Calculated properties

With r²SCAN+rVV10, we obtain for beta-Li3VO4 a maximum acousto-optic figure of merit M_2 for longitudinal waves of 1.64 10⁻¹⁵ s³/kg, a Brillouin figure (n⁷p²/ρv)_max of 111 10⁻⁹ m² s/kg, a dn_avg/dP of 5.63 10⁻³ per GPa and a highest photoelastic stress coefficient of 3.29 per TPa.
With r²SCAN+rVV10, we obtain for La2ZnO4 (Pnma) a maximum acousto-optic figure of merit M_2 for longitudinal waves of 4.28 10⁻¹⁵ s³/kg, a Brillouin figure (n⁷p²/ρv)_max of 155.2 10⁻⁹ m² s/kg, a dn_avg/dP of 5.12 10⁻³ per GPa and a highest photoelastic stress coefficient of 10.1 per TPa.
With r²SCAN+rVV10, we obtain for Dy(HCO2)3 (R3m) a maximum acousto-optic figure of merit M_2 for longitudinal waves of 1.14 10⁻¹⁵ s³/kg, a Brillouin figure (n⁷p²/ρv)_max of 72.0 10⁻⁹ m² s/kg, a dn_avg/dP of 3.60 10⁻³ per GPa and a highest photoelastic stress coefficient of 5.81 per TPa.
With r²SCAN+rVV10, we obtain for Hf3SiO8 (P-43m) a maximum acousto-optic figure of merit M_2 for longitudinal waves of 0.22 10⁻¹⁵ s³/kg, a Brillouin figure (n⁷p²/ρv)_max of 4.0 10⁻⁹ m² s/kg, a dn_avg/dP of -0.31 10⁻³ per GPa and a highest photoelastic stress coefficient of 1.93 per TPa.
Calculations on Li2SnSe3 (Cc) with r²SCAN+rVV10 yield a maximum acousto-optic figure of merit M_2 for longitudinal waves of 37.40 10⁻¹⁵ s³/kg, a Brillouin figure (n⁷p²/ρv)_max of 465.7 10⁻⁹ m² s/kg, a dn_avg/dP of 23.29 10⁻³ per GPa and a highest photoelastic stress coefficient of 25.5 per TPa.
With r²SCAN+rVV10, we obtain for MgZn2Se3 (Cc) a maximum acousto-optic figure of merit M_2 for longitudinal waves of 2.83 10⁻¹⁵ s³/kg, a Brillouin figure (n⁷p²/ρv)_max of 14.5 10⁻⁹ m² s/kg, a dn_avg/dP of -1.35 10⁻³ per GPa and a highest photoelastic stress coefficient of 20.3 per TPa.
Calculations on KBO2 (R-3c) with r²SCAN+rVV10 yield a maximum acousto-optic figure of merit M_2 for longitudinal waves of 3.84 10⁻¹⁵ s³/kg, a Brillouin figure (n⁷p²/ρv)_max of 116 10⁻⁹ m² s/kg, a dn_avg/dP of 9.56 10⁻³ per GPa and a highest photoelastic stress coefficient of 6.37 per TPa.
With r2SCAN, we obtain for γ-In2Se3 (P61) a maximum acousto-optic figure of merit M_2 for longitudinal waves of 102.10 10⁻¹⁵ s³/kg, a Brillouin figure (n⁷p²/ρv)_max of 1821.8 10⁻⁹ m² s/kg, a dn_avg/dP of 49.22 10⁻³ per GPa and a highest photoelastic stress coefficient of 21.67 per TPa.
With r2SCAN, we obtain for orthorhombic perovskite LaInO3 a maximum acousto-optic figure of merit M_2 for longitudinal waves of 1.03 10⁻¹⁵ s³/kg, a Brillouin figure (n⁷p²/ρv)_max of 11.3 10⁻⁹ m² s/kg, a dn_avg/dP of -1.56 10⁻³ per GPa and a highest photoelastic stress coefficient of 4.49 per TPa.
With r²SCAN+rVV10, we obtain for CsSmTe2 (P6_3/mmc) a maximum acousto-optic figure of merit M_2 for longitudinal waves of 38.09 10⁻¹⁵ s³/kg, a Brillouin figure (n⁷p²/ρv)_max of 756 10⁻⁹ m² s/kg, a dn_avg/dP of 32.12 10⁻³ per GPa and a highest photoelastic stress coefficient of 5.98 per TPa.
With r2SCAN, we obtain for TbAsO4 (I4_1/amd) a maximum acousto-optic figure of merit M_2 for longitudinal waves of 1.48 10⁻¹⁵ s³/kg, a Brillouin figure (n⁷p²/ρv)_max of 72.5 10⁻⁹ m² s/kg, a dn_avg/dP of 1.09 10⁻³ per GPa and a highest photoelastic stress coefficient of 12.94 per TPa.
With r²SCAN+rVV10, we obtain for CuGaCl4 (P-42c) a maximum acousto-optic figure of merit M_2 for longitudinal waves of 38.54 10⁻¹⁵ s³/kg, a Brillouin figure (n⁷p²/ρv)_max of 526 10⁻⁹ m² s/kg, a dn_avg/dP of 37.33 10⁻³ per GPa and a highest photoelastic stress coefficient of 37.16 per TPa.
With r²SCAN+rVV10, we obtain for c-ZrO2 a maximum acousto-optic figure of merit M_2 for longitudinal waves of 0.96 10⁻¹⁵ s³/kg, a Brillouin figure (n⁷p²/ρv)_max of 103.3 10⁻⁹ m² s/kg, a dn_avg/dP of -0.84 10⁻³ per GPa and a highest photoelastic stress coefficient of 4.69 per TPa.
With r²SCAN+rVV10, we obtain for AuIn5Se4S4 (Cmm2) a maximum acousto-optic figure of merit M_2 for longitudinal waves of 79.14 10⁻¹⁵ s³/kg, a Brillouin figure (n⁷p²/ρv)_max of 1753 10⁻⁹ m² s/kg, a dn_avg/dP of 33.45 10⁻³ per GPa and a highest photoelastic stress coefficient of 27.11 per TPa.
With r²SCAN+rVV10, we obtain for HgZn2Se3 (Cc) a maximum acousto-optic figure of merit M_2 for longitudinal waves of 24.09 10⁻¹⁵ s³/kg, a Brillouin figure (n⁷p²/ρv)_max of 113.7 10⁻⁹ m² s/kg, a dn_avg/dP of -10.20 10⁻³ per GPa and a highest photoelastic stress coefficient of 24.7 per TPa.
With r²SCAN+rVV10, we obtain for BiIn3S6 (P2_1/m) a maximum acousto-optic figure of merit M_2 for longitudinal waves of 645.80 10⁻¹⁵ s³/kg, a Brillouin figure (n⁷p²/ρv)_max of 3763.6 10⁻⁹ m² s/kg, a dn_avg/dP of 70.75 10⁻³ per GPa and a highest photoelastic stress coefficient of 58.53 per TPa.